Within r²SCAN ΔSCF on r²SCAN+rVV10 geometries, a surface Al atom (bonded to 3 O, and to O of the adsorbate; 0.1 Å below the adsorbate-free surface's top heavy atom) beside reacted acetic acid (split into C2H3O2 (on Al) and H (on O)) on pristine surface of amorphous Al₂O₃ (areal coverage of 0.90 per square nanometer) (remark: one small patch, and a learned potential made the glass; its calibration, in a metal, may not carry over; other products may be lower) is found to have a core-level Al 2p3/2 binding energy (from the vacuum level of the adsorbate-free surface, calibrated to one measured line) of 79.82 eV.
Within HSE06 ΔSCF on r²SCAN+rVV10 geometries, a surface Al atom (bonded to 3 N, and to O of the adsorbate; level with the adsorbate-free surface's top heavy atom; Al-N 1.79 to 1.87 Å, Al-adsorbate O 2.02 Å; one of 2 alike) beside reacted dicobalt hexacarbonyl tert-butylacetylene (rearranged) on bare AlN (101̄0) substrate (areal coverage of 0.59 per square nanometer) (remark: its lab check passed, but had no case like this; its calibration, in a metal, may not carry over; other products may be lower) is found to have a core-level Al 2p3/2 binding energy (from the vacuum level of the adsorbate-free surface, calibrated to one measured line) of 78.20 eV.
A surface Al atom (bonded to 8 Al, and to Sn of the adsorbate; 0.1 Å above the adsorbate-free surface's top heavy atom; one of 2 alike) beside reacted Sn(NMe2)4 (split into C6H18N3Sn (on Al) and C2H6N (on Al)) on Al(111) (clean surface) (areal coverage of 0.91 per square nanometer) was studied in r²SCAN ΔSCF on r²SCAN+rVV10 geometries (remark: its lab check passed, but had no case like this; other products may be lower), where its core-level Al 2p3/2 binding energy (from the Fermi level, calibrated to one measured line) equals 72.51 eV, its core-level Al 2p3/2 binding-energy shift (relative to the substrate's own line) equals -0.14 eV, its initial-state part of the Al 2p3/2 shift (relative to the substrate's own line) equals -0.10 eV and its final-state (screening) part of the Al 2p3/2 shift (relative to the substrate's own line) equals -0.04 eV.
An Al atom (in C4H10AlO; bonded to O and C, and to 2 O of the surface) of the adsorbed product of the step O-H* + AlMe2(OiPr) → O-AlMe(OiPr)* + CH4 on amorphous Ta₂O₅ with a surface OH density of 4.7 nm⁻² (areal coverage of 0.79 per square nanometer) was studied in PBEsol ΔSCF on r²SCAN+rVV10 geometries (remark: its lab check passed, but had no case like this; one small patch, and a learned potential made the glass; the surface is metastable, as it has a lower form; its calibration, in a metal, may not carry over; the product may have lower forms), where its core-level Al 2p3/2 binding energy (from the vacuum level of the adsorbate-free surface, calibrated to one measured line) equals 78.05 eV.